Calculated properties

crystal, case, theory, remark, result
amorphous indium gallium zinc oxide with an atomic ratio of In:Ga:Zn = 1:4:1, "O atom (bonded to 1 In and 2 Ga; 3.74 Å from the defect) at an O vacancy holding one H (charge -1; as H on metal; the missing O was bonded to 1 In and 2 Ga; nearest metals In at 1.8 Å, Ga at 1.8 Å, Ga at 2.4 Å, Ga at 3.2 Å and Ga at 3.3 Å)", HSE06 on r²SCAN geometries, "such values missed their lab check; a learned potential made the glass; metals trap two of the electrons, and in HSE06 such forms are almost never as stable as charge +1", oxygen-17 quadrupolar coupling C_Q 5.18 MHz
amorphous form of Ga2O3, "O atom (bonded to 3 Ga; 2.23 Å from the defect) at an O vacancy with one H 2.3 Å away (charge -1; as H on metal; the missing O was bonded to 3 Ga; the metals nearest to the vacant site are Ga at 1.0 Å, Ga at 1.7 Å, Ga at 3.0 Å, Ga at 3.5 Å and Ga at 3.6 Å)", r2SCAN, "such values missed their lab check; a learned potential made the glass; metals trap two of the electrons; includes a lasting rearrangement of the glass; the sign means little, as η is near 1", oxygen-17 quadrupolar coupling C_Q 3.84 MHz; quadrupolar asymmetry 1